Computed values

K4WO5 (No. 79)
functional: AM05
mean electron mass: 0.76 electron masses

Al2Mo2AgCu3 (No. 99)
functional: PET-OMat-S (machine-learned potential)
energy of formation: -0.01 eV per atom

Hf2ZrTi3Ge2Si (Amm2)
functional: DFT (r2SCAN)
density: 8.017 g/cm³
mean distance to the nearest neighbour: 2.664 Å
lattice constant a: 3.713 Å
lattice constant b: 12.17 Å
lattice constant c: 7.013 Å
mean distance from the Hf site to its 11 nearest neighbours: 2.970 Å

Hf3Si5Ge (No. 5)
functional: hybrid DFT (HSE06)
theoretical band gap: 0.00 eV

SiBi4Se7 (No. 164), ε_biax = -1.5% in the (0001) plane
functional: rVV10
volume: 28.1 Å³ per atom

CoPtNi (P3m1), +1.5% biaxial strain in the (11-20) plane
functional: DFT (r2SCAN)
density of states within about 0.2 eV of the Fermi level: 0.997 states/eV per atom
mean Fermi velocity: 3.735 10⁵ m/s
spin polarisation near the Fermi level: -69.11 %
largest spin moment on one atom: 2.031 μB

Ag3Cd2AsO6 (No. 12)
functional: DFT (r2SCAN)
theoretical smallest direct gap: 0.482 eV

InB3Al4N8 (No. 160)
functional: DFT (r2SCAN)
hole mass (harmonic mean over directions): 0.745 m_e

Ag2ZrCl6 (No. 148)
functional: rev-vdW-DF2
remark: without LO-TO splitting
top optical phonon: 317 cm⁻¹

Ba2UCrO6 (P4/mmm), P4/mmm order with 33% unlike pairs
functional: PBEsol+U
remark: doubtful: it includes the strain energy of another functional's geometry
energy relative to the Fm-3m order: 73.60 meV/atom

Sc2NiAlO6 (R3)
functional: r2SCAN+rVV10
density of states within about 0.2 eV of the Fermi level: 0.406 states/eV per atom
spin polarisation near the Fermi level: 100 %
largest spin moment on one atom: 0.979 μB

RaSrO4 (No. 12), at 12 GPa
functional: DFT (PBEsol)
hole mass (harmonic mean over directions): 2.493 m_e

rubidium ferrate(VI) (No. 63), FM spin arrangement
functional: hybrid DFT (HSE06)
net moment: 0.29 μB per atom

CdZn3Te4 (I-42m)
functional: DFT (PBEsol)
bulk modulus: 48 GPa

delafossite silver gallate (No. 166), ε_biax = +0.75% in the (0001) plane
functional: DFT (PBEsol)
energy relative to the unstrained cell: 1.046 meV/atom
mean in-plane stress, positive in tension: 2.184 GPa

CoMn (P-3m1)
functional: hybrid DFT (HSE06)
net moment: 2.81 μB per atom

CaPb2Te3 (No. 164)
functional: PET-OMAD-S (machine-learned potential)
remark: without LO-TO splitting
top optical phonon: 176 cm⁻¹

YbPt (No. 221), ε_biax = +2.4% in the (111) plane
functional: hybrid DFT (HSE06)
density of states within about 0.2 eV of the Fermi level: 0.398 states/eV per atom
mean Fermi velocity: 1.936 10⁵ m/s
energy relative to the unstrained cell: 10.58 meV/atom
mean in-plane stress, positive in tension: 3.159 GPa

Sr5LaN4 (No. 12), +1% biaxial strain in (100), no Poisson relaxation
functional: DFT (PBEsol)
remark: doubtful: the average over energy may be far from the value at the Fermi level itself, and can even change the other way
density of states within about 0.2 eV of the Fermi level: 0.305 states/eV per atom

Ba3HfMn2O9 (No. 164), shear strain of +3% between the [0001] and [11-20] directions
functional: DFT (r2SCAN)
net moment: 0.00 μB per atom

Al4BN4Sb (No. 160), at 1 GPa
functional: DFT (r2SCAN)
density of states within about 0.2 eV of the Fermi level: 0.104 states/eV per atom

MoNbS4 (No. 59), with the lattice vectors of MoReS4
functional: r2SCAN+D3(BJ)
bulk modulus: 66 GPa

Sr2TiRuO6 (No. 123), P4/mmm configuration, 67% heteroatomic pairs
functional: hybrid DFT (HSE06)
remark: doubtful: it includes the strain energy of another functional's geometry
energy relative to the Fm-3m order: 57.96 meV/atom

Sn2H2Cl4 (No. 14), at 2 GPa
functional: TM
mean electron mass: 1.23 electron masses